DFT results

We ran GFN1-xTB (tight binding) on trigonal SnSi₄C₅ in P3m1 and found that its harmonic average of the effective mass of holes over crystal directions is 1.085 m₀, its isotropic shear modulus μ (Hill approximation) is 121.4 GPa, its isotropic Young's modulus in the Voigt–Reuss–Hill (VRH) scheme is 302.7 GPa, its c11 is 398.7 GPa and its c12 is 123.0 GPa. When tetragonal Sn₂HfTiO₆ in I4mm is calculated with r2SCAN, the harmonic average of the effective mass of holes over crystal directions is 0.518 m₀.